Calculated properties

Within r2SCAN + transition-state theory with r2SCAN vibrations, orthorhombic AlCu3 [Pmmn] (0.2 atomic percent excess copper, in the setting with a shorter than b) (remark: this method missed its lab check on diffusion in compounds; leaves out a mechanism that could be faster; a lower path may exist) is found to have an Ea(Cu, ∥ c, 300 °C) for net transport, non-tracer of 2.03 eV, a log₁₀ of the c-axis Cu diffusivity for net mass transport (not the tracer diffusivity) in cm²/s at 100 °C of -28.3, a log₁₀ of the c-axis Cu diffusivity for net mass transport (not the tracer diffusivity) in cm²/s at 300 °C of -18.6, a log₁₀ of the c-axis Cu diffusivity for net mass transport (not the tracer diffusivity) in cm²/s at 400 °C of -16.0, a D0 of Cu for net transport (not tracer), ∥ c of 0.2 cm²/s and a Va of D_Cu parallel to the c-axis (net-transport diffusivity, not tracer) of 0.88 atomic volumes. CuAl [C2/m] (0.2 at.% excess Al, cell with β = 125°) was studied in RPBE + transition-state theory with r2SCAN vibrations (remark: the same calculation in r2SCAN missed its lab check on diffusion in compounds; leaves out a mechanism that could be faster; a lower path may exist), where its diffusion activation energy Q of Cu along [010] for net transport, not tracer diffusion, at 300 °C equals 1.24 eV, its lg D of Cu parallel to b at 100 °C, mass-transport diffusivity rather than tracer diffusivity, D in cm² s⁻¹ equals -19.8, its lg D of Cu parallel to b at 300 °C, mass-transport diffusivity rather than tracer diffusivity, D in cm² s⁻¹ equals -13.9 and its lg D of Cu parallel to b at 400 °C, mass-transport diffusivity rather than tracer diffusivity, D in cm² s⁻¹ equals -12.3.